Computed values

We ran r²SCAN on carbon on an indium site at an antiphase domain boundary lying on (110) in cubic InP (indium monophosphide) [F-43m, #216] (after sliding sideways from the ideal structure, charge +1) and found that its QTAIM charge of C in the site adjacent to the fault plane is -1.12 e, its shortest interatomic distance from C at the site adjacent to the fault plane (closest site) is 1.956 Å, its Q_Bader(C), far from the fault is -0.98 e and its shortest bond length of C in the bulk-like region away from the fault is 1.985 Å.
When gaseous Ru(chd)(CO)3 (name: tricarbonyl(1,3-cyclohexadiene)ruthenium) is calculated with binary-encounter-Bethe (BEB) theory on Hartree-Fock orbitals with an ωB97M-V threshold (remark: not checked against measurements; Hartree-Fock's electronic state may differ from DFT's), the maximum total electron-impact ionization cross section is 25.7 Å² and the electron energy at the peak of the ionisation cross section is 84 eV.
When C on In's site at the antiphase boundary on (110) in InAs [F-43m] (after sliding sideways from the ideal structure, charge +1) is calculated with r²SCAN (remark: not checked against measurements; the reference site may not be converged), the segregation energy at the site closest to the fault plane (negative = bound) is -0.865 eV.
We ran r²SCAN on osmium on the molybdenum sublattice at the γus configuration for (112) slip by 1/2[11-1] in cubic Mo (molybdenum) [Im-3m, #229] (remark: not checked against measurements) and found that its segregation energy at the site closest to the fault plane (negative = bound) is -0.583 eV.
When the reaction CH3C(O)NCH* + O* → CH3C(O)NC* + OH* on Rh(111) is calculated with rev-vdW-DF2 (remark: this method missed its lab check), the activation energy relative to the separately adsorbed reactants is 1.55 eV.
We ran r2SCAN-D4//ωB97X-D3(BJ) on the gas-phase ion-pair formation e⁻ + GaMe2(OtBu) → GaMe(OtBu)⁺ + CH3⁻ + e⁻ (remark: not checked against measurements) and found that its thermochemical onset at 0 K is 9.34 eV.
We ran harmonic transition-state theory on optB88-vdW//rev-vdW-DF2 on the reaction Ta((CH3)3CN)(N(CH3)2)2N* → Ta((CH3)3CN)(N(CH3)2)2* + N* on N-terminated ε-TaN(10-11) (remark: the same calculation in rev-vdW-DF2 missed its lab check on barriers; no saddle was found on the path) and found that its lg(k_fwd/s⁻¹) at 200 °C is 5.0, its lg(k_fwd/s⁻¹) at 300 °C is 6.2, its lg(k_fwd/s⁻¹) at 400 °C is 7.1 and its log10 of the backward rate constant in site⁻¹ s⁻¹ at 300 °C and unit coverages is 4.8.
We ran optB88-vdW//rev-vdW-DF2 on the reaction CO* → C* + O* on Sc/Si-terminated ScSi(010) (axes c < a < b) (remark: not checked against measurements; the program warned about an electronic state) and found that its energy of reaction with all species adsorbed separately is -0.49 eV.
We ran ωB97M-V//ωB97X-D3(BJ) on gaseous HfF3(thf) (name: trifluoro(tetrahydrofuran)hafnium) (remark: not checked against measurements) and found that its IP_ad is 5.31 eV.
When Pca2₁ Hf0.5Zr0.5O2 with 12.5% Y on cation sites, compensated by vacancies on 3.12% of O sites ((111) film at +2% biaxial strain, one quasi-random Hf14Zr14Y4O62 cell) is calculated with r2SCAN+rVV10 (remark: the polar phase is strongly distorted), the Z*(Y), mean is 3.95 e, the Z*(Hf), mean is 5.17 e, the Z*(Zr), mean is 5.26 e and the Z*(O), mean is -2.61 e.
When a C atom (bonded to H, 2 C and Mg; one of 6 alike) of intact adsorbed MgCp2 on amorphous SiO2 with 4.1 OH groups/nm² (coverage 0.69 per nm²) is calculated with HSE06 ΔSCF on r2SCAN+rVV10 geometries (remark: its lab check passed, but had no case like this; one small patch, and a learned potential made the glass; the surface is metastable, as it has a lower form; partly dissociated, with a bond stretched by over 18%), the carbon 1s ionisation energy referred to the adsorbate-free surface's vacuum level after calibration against a single measured line is 288.85 eV.
When dissociative electron ionisation of an isolated AlBrI molecule into AlI⁺, atomic bromine and 2 outgoing electrons is calculated with CCSD(T)//ωB97X-D3(BJ) (remark: not checked against measurements), the thermochemical onset at 0 K is 11.09 eV.
When titanium in place of an tungsten atom in amorphous W36Si14N50 (mean over sites) is calculated with r²SCAN (remark: not checked against measurements; a learned potential made the glass; some hops don't start from their lowest state; sites were chosen for an easy hop of the host's atom), the E_bind to an adjacent W vacancy (> 0 for attraction) is 0.02 eV, the vacancy-mediated migration barrier into an adjacent W vacancy is 0.86 eV and the ΔEa vs W self-diffusion, vacancy hop (barrier difference − binding) is -0.49 eV.
When the gas-phase dissociation [AlMe2(OiPr)]2 → AlMe2(OiPr) + AlMe2(OiPr) is calculated with B2GP-PLYP-D3(BJ)//ωB97X-D3(BJ) (remark: not checked against measurements), the bond dissociation energy D_0 is 2.64 eV.
We ran r2SCAN molecular dynamics on the recoil ejection of Br from the surface of Si(111):H (1 H per top Si) after H → Br exchange at 2.6 sites/nm² (kick along the outward normal to the Br atom, which has 1 Br-Si bond to the surface and is outermost, 1.15 nm² cell at 0 K, one trajectory after a recoil of 4.817 eV) and found that its ΔE_pot at 16.19 fs is 0.81 eV, its ΔE_pot at 33.79 fs is 1.79 eV, its ΔE_pot at 55.79 fs is 2.79 eV, its ΔE_pot at 82.19 fs is 3.63 eV and its ΔE_pot at 117.39 fs is 3.93 eV.
When rutile TiO2 with 1 Ti replaced by Sn in a supercell of 8 formula units ((001) film at -2% biaxial strain, space group Immm, the ideal rutile cell's axes a ≤ b) is calculated with r2SCAN+rVV10 (remark: not checked against measurements; functionals give different space groups; from finite fields, so perhaps 2-3% low), the electronic contribution to the permittivity along a is 6.03, the clamped-ion permittivity along the b axis is 6.03 and the ε∞ along c is 6.96.
We ran r²SCAN on an O atom (bonded to 2 Ga and 1 Zn; 2.69 Å from the defect) at an O vacancy holding one H (charge -1; as H on metal; the missing O was bonded to 1 In and 3 Ga; nearest metals Ga at 1.8 Å, Ga at 2.2 Å, In at 2.2 Å, Ga at 2.4 Å and Ga at 3.0 Å) in a-In–Ga–Zn–O with cation ratio In:Ga:Zn = 1:3:2 (remark: such values missed their lab check; a learned potential made the glass; metals trap two of the electrons, and in HSE06 such forms are almost never as stable as charge +1; includes a lasting rearrangement of the glass) and found that its oxygen-17 quadrupolar coupling C_Q is 4.53 MHz and its EFG asymmetry parameter η is 0.64.
We ran collision-limit rate theory on ωB97M-V//ωB97X-D3(BJ) on the gas-phase ligand exchange ScBr3 + Si2H6 → ScHBr2 + SiH3SiH2Br (remark: not checked against measurements; no saddle was found, and the real rate may be far lower) and found that its upper bound on log10(reaction probability per collision) at 100 °C (high-pressure limit) is -16.7, its upper bound on log10(reaction probability per collision) at 200 °C (high-pressure limit) is -12.8, its upper bound on log10(reaction probability per collision) at 300 °C (high-pressure limit) is -10.2 and its upper bound on log10(reaction probability per collision) at 400 °C (high-pressure limit) is -8.4.
We ran HISS on interstitial H in amorphous Ga-Zn oxide (Ga:Zn = 1:2) (156-atom sample no. 2, Fermi level at the conduction band minimum, against ½H2) (remark: a learned potential made the glass; the activation energy is too high, to judge by measurements) and found that its combined formation (lowest) and long-range migration energy, E_f + Eb, in the +1 charge state is 0.93 eV.
We ran transition-state theory on r2SCAN+rVV10 on a single Cu adatom on one layer of pseudomorphic Pd on Cu(100) (remark: not checked against measurements; a lower route may have been missed; the adatom is partly embedded, or the surface buckles under it; the added element's arrangement is assumed) and found that its site-to-site jump frequency per path along the easiest direction at 25 °C is 2000 s⁻¹, its site-to-site jump frequency per path along the easiest direction at 100 °C is 140000 s⁻¹, its site-to-site jump frequency per path along the easiest direction at 250 °C is 1.9e+07 s⁻¹ and its site-to-site jump frequency per path along the easiest direction at 400 °C is 2.9e+08 s⁻¹.
When an N atom (bonded to 2 C and Hf) of intact adsorbed Hf(NMe2)4 on uncovered (110) face of tungsten (coverage 0.88 per nm²) is calculated with PBEsol ΔSCF on r2SCAN+rVV10 geometries (remark: not checked against measurements; at best metastable, as a reacted form is lower; the hole is probably overscreened in this small cell; a charge-transfer final state, so the main line may lie higher), the ΔBE(N 1s) vs. N bonded to 2 C and Hf in Hf(NMe2)4(g) after adding Φ of the adsorbate-free surface is 0.15 eV.
When the aqueous half-reaction [CrO3F2]²⁻ + H2O + 3 H⁺ + 3 e⁻ ⇌ [CrF2(OH)3(H2O)]²⁻ is calculated with ωB97M-V/C-PCM//B3LYP-D4 with no outer waters (remark: the same calculation in ωB97M-V/SMD missed its lab check), the standard reduction potential on the SHE scale is 1.35 V.
We ran r2SCAN on r2SCAN+rVV10 geometries on a surface O atom (bonded to 2 H and Al; donating an H bond to Cl; 0.2 Å below the adsorbate-free surface's top heavy atom) beside reacted SiMe3Cl (split into C3H9Si (on O) and Cl (with no bond to the surface)) on amorphous Al2O3 with 7.2 OH per nm² (coverage 0.90 per nm²) (remark: one small patch, and a learned potential made the glass; the surface is metastable, as it has a lower form; other products may be lower) and found that its ground-state QTAIM charge of O is -1.40 e and its QTAIM charge of O in the presence of the core hole, including the hole's charge is -1.01 e.
When the surface reaction CCN_ads → C2_ads + N_ads on single-crystal Ir(211) is calculated with harmonic transition-state theory on r2SCAN+rVV10//rev-vdW-DF2 (remark: the same calculation in rev-vdW-DF2 missed its lab check on barriers), the lg(k_fwd/s⁻¹) at 200 °C is -3.0, the lg(k_fwd/s⁻¹) at 300 °C is -0.3, the lg(k_fwd/s⁻¹) at 400 °C is 1.6 and the log10 of the backward rate constant in site⁻¹ s⁻¹ at 300 °C and unit coverages is -8.6.
When the gas-phase ion-pair formation e⁻ + AsH2(OtBu) → AsH(OtBu)⁺ + H⁻ + e⁻ is calculated with B2GP-PLYP-D3(BJ)//ωB97X-D3(BJ) (remark: not checked against measurements), the thermochemical onset at 0 K is 9.75 eV.
We ran binary-encounter-Bethe (BEB) theory on Hartree-Fock orbitals with an ωB97M-V threshold on gaseous MoO2(Me-amd)2 (name: bis(N,N'-dimethylacetamidinato)dioxomolybdenum) (remark: not checked against measurements; Hartree-Fock's electronic state may differ from DFT's) and found that its Maxwellian electron-impact ionization rate coefficient at Te = 2 eV is 8.3e-16 m³/s, its Maxwellian electron-impact ionization rate coefficient at Te = 3 eV is 5.9e-15 m³/s, its Maxwellian electron-impact ionization rate coefficient at Te = 5 eV is 3.8e-14 m³/s and its Maxwellian electron-impact ionization rate coefficient at Te = 10 eV is 2.1e-13 m³/s.
We ran ωB97M-V//ωB97X-D3(BJ) on Br atom loss from gas-phase SnClBr⁻ to give SnCl⁻ (remark: not checked against measurements) and found that its ΔE of dissociation at 0 K is 3.64 eV.
When [GeCl4(H2O)]⁰(aq) (trigonal bipyramidal, singlet) is calculated with ωB97M-V/SMD//B3LYP-D4 with 12 explicit outer waters (remark: a species often fell apart among outer waters), the summed IAO partial charge of the outer waters is 0.25 e.
We ran harmonic transition-state theory on optB88-vdW//rev-vdW-DF2 on the reaction Ru(dmbd)* → Ru* + dmbd* on Ru/Si-terminated CsCl-type RuSi(110) (dmbd: 2,3-dimethylbutadiene) (remark: the same calculation in rev-vdW-DF2 missed its lab check on barriers; the barrier may be too low, as DFT didn't follow the whole path; DFT didn't follow the whole path; the saddle is mainly another motion than the bond's breaking) and found that its lg(k_fwd/s⁻¹) at 200 °C is -6.7, its lg(k_fwd/s⁻¹) at 300 °C is -3.2, its lg(k_fwd/s⁻¹) at 400 °C is -0.8 and its log10 of the backward rate constant in site⁻¹ s⁻¹ at 300 °C and unit coverages is 8.2.
When the 14 O atoms (those within 4 Å of the defect) at an O vacancy holding one H (charge +1; as H on metal; the missing O was bonded to 2 In, 1 Ga and 1 Zn; nearest metals Zn at 2.1 Å, Ga at 2.2 Å, In at 2.6 Å, In at 2.7 Å and Ga at 3.3 Å) in reduced-density amorphous InGaZnO4 (ρ = 4.75 g cm⁻³) is calculated with r²SCAN (remark: not checked against measurements; a learned potential made the glass; without the cell's charged background, about 0.2 eV higher per unit of positive charge), the mean initial-state ΔEB(O 1s) relative to the same atoms with no defect is 0.24 eV.
We ran r²SCAN on an O atom (bonded to 2 Ga and 1 Zn; to 3 Ga and 1 Zn without the defect; 1.91 Å from the defect) at an O vacancy holding one H (charge +1; as H on metal; the missing O was bonded to 3 Ga; nearest metals Ga at 1.7 Å, Ga at 1.8 Å, Ga at 2.2 Å, Ga at 3.5 Å and Ga at 3.5 Å) in amorphous Ga-Zn-O with Ga:Zn = 5:1 (remark: such values missed their lab check; a learned potential made the glass) and found that its oxygen-17 quadrupolar coupling C_Q is 5.61 MHz and its EFG asymmetry parameter η is 0.54.
We ran r²SCAN on a substitutional Pd impurity at the Hf site (Pd_{Hf}) in baddeleyite-type hafnium(IV) oxide (charge 0) and found that its Bader charge of one Hf atom 3.8 Å from the defect center is 2.65 e.